Computed values

crystal; space group; method; result
TlCoHfS3; P21/m; r²SCAN; "b-axis electron effective mass 0.49 m_0; CB effective mass me* at 12° from the a* direction 3.2 m_0; electron effective mass along a direction 12° from [001] 4.4 m_0"
BaCu2HfS4; I222; r²SCAN; "electron effective mass along a 0.56 m_0; electron effective mass along the c axis 0.92 m_0; b-axis electron effective mass 1.9 m_0"
Na2AgScF6; R3; r²SCAN; "electron eff. mass (ab plane) 0.67 m_0; electron effective mass along the c axis 0.68 m_0"
AgBiCl4; C2/c; r²SCAN+rVV10; "CB effective mass me* at 11° from the a* direction 1.3 m_0; b-axis electron effective mass 1.5 m_0; electron effective mass along a direction 11° from [001] 6.1 m_0"
TbYH2I4; P-6m2; r²SCAN+rVV10; "electron eff. mass (ab plane) 1.3 m_0; electron effective mass along the c axis 0.49 m_0"
Rb2ZnI4; P21/m; r²SCAN+rVV10; "b-axis electron effective mass 0.38 m_0; electron effective mass along a direction 13° from [001] 0.41 m_0; CB effective mass me* at 13° from the a* direction 0.82 m_0"
LaVO4; P4/nbm; r²SCAN; "electron eff. mass (ab plane) 1.6 m_0; electron effective mass along the c axis 1.1 m_0"
InAsS4; I-4; r²SCAN+rVV10; "electron eff. mass (ab plane) 1.0 m_0; electron effective mass along the c axis 0.69 m_0"
C14H14Cl2N2O4Zn; C2/c; r²SCAN+rVV10; "CB effective mass me* at 15° from the a* direction 0.80 m_0; b-axis electron effective mass 1.5 m_0; electron effective mass along a direction 15° from [001] 26 m_0"
CaP2O6; Cc; r²SCAN; "electron effective mass at 22° from [101] 0.48 m_0; effective electron mass m*e (⊥ to that direction) 0.56 m_0"
Ca2MnAs2; Ibam; r²SCAN; "electron effective mass along the c axis 0.54 m_0; b-axis electron effective mass 0.54 m_0; electron effective mass along a 1.4 m_0"
C9H16O5; P21; r²SCAN+rVV10; "b-axis electron effective mass 1.2 m_0; effective mass of electrons at an angle of 4° to the crystallographic a axis 2.1 m_0; effective mass of electrons at an angle of 4° to the normal of the ab plane 8.5 m_0"
BaCaCdSb2; Cmc21; r²SCAN+rVV10; "electron effective mass along a 0.13 m_0; electron effective mass along the c axis 0.78 m_0; b-axis electron effective mass 1.0 m_0"
ZrAs2O7; Pnnm; r²SCAN; "b-axis electron effective mass 0.50 m_0; electron effective mass along a 0.50 m_0; electron effective mass along the c axis 0.61 m_0"
LiSbSeS; Cc; r²SCAN; "b-axis electron effective mass 0.048 m_0; electron effective mass along the c axis 0.11 m_0; effective mass of electrons normal to the (100) plane 0.97 m_0"
NH2TeF5; P21; r²SCAN+rVV10; "electron effective mass at 4° from [101] 0.80 m_0; b-axis electron effective mass 0.86 m_0; electron effective mass at 4° from [10−1] 1.1 m_0"
C4H6O6Zn; P21/c; r²SCAN+rVV10; "electron effective mass along a 0.98 m_0; me* (⊥ ab) 16 m_0"
Dy2Mo3O10(SeO3)2·H2O; P21/m; r²SCAN; "b-axis electron effective mass 0.68 m_0; electron effective mass along a 28 m_0"
La2MnZnAs2O2; P-4m2; r²SCAN; "electron eff. mass (ab plane) 0.48 m_0; electron effective mass along the c axis 50 m_0"
AgCrS2; P63/mmc; r²SCAN; "electron eff. mass (ab plane) 0.64 m_0; electron effective mass along the c axis 0.70 m_0"
CoAlO3; R-3; r²SCAN+U; "electron eff. mass (ab plane) 2.7 m_0; electron effective mass along the c axis 1.9 m_0"
CaFe5O7; P21/m; r²SCAN+U; electron effective mass along the c axis 0.99 m_0
LiUNbO6; P21/c; r²SCAN; "electron effective mass along the c axis 1.1 m_0; b-axis electron effective mass 1.3 m_0"
Cs3Pr2HoSe6; C2/m; r²SCAN+rVV10; "effective mass of electrons at an angle of 2° to the normal of the ab plane 0.61 m_0; effective electron mass m*e (⊥ to that direction) 0.45 m_0"
CuV5O12; C2; r²SCAN+U; "b-axis electron effective mass 1.8 m_0; CB effective mass me* at 9° from the a* direction 1.9 m_0; electron effective mass along a direction 9° from [001] 16 m_0"
C14H4N4F6; P-1; r²SCAN+rVV10; "effective mass of electrons at an angle of 23° to the crystallographic a axis 3.8 m_0; electron effective mass at 15° from [101] 8.5 m_0; me* at 14° from the (010) plane normal 27 m_0"
Na2NpHfN4; P2/m; r²SCAN; "b-axis electron effective mass 1.6 m_0; CB effective mass me* at 7° from the a* direction 6.2 m_0; electron effective mass along a direction 7° from [001] 29 m_0"
Ac2NpN2Te2; C2/m; r²SCAN+rVV10; "b-axis electron effective mass 0.097 m_0; electron effective mass along a direction 4° from [001] 0.59 m_0; CB effective mass me* at 4° from the a* direction 1.9 m_0"
TlBiP2S6; P21; r²SCAN; "b-axis electron effective mass 2.0 m_0; effective mass of electrons at an angle of 4° to the crystallographic a axis 2.8 m_0; effective mass of electrons at an angle of 4° to the normal of the ab plane 2.9 m_0"
NaAlH4; I41/a; r²SCAN; "electron eff. mass (ab plane) 0.52 m_0; electron effective mass along the c axis 0.91 m_0"
CsK4Br5; Immm; r²SCAN+rVV10; "electron effective mass along a 0.39 m_0; b-axis electron effective mass 0.39 m_0; electron effective mass along the c axis 0.40 m_0"
Li2YPuTe4; P2/m; r²SCAN+rVV10; "effective mass of electrons at an angle of 5° to the normal of the ab plane 5.2 m_0; b-axis electron effective mass 13 m_0; effective mass of electrons at an angle of 5° to the crystallographic a axis 20 m_0"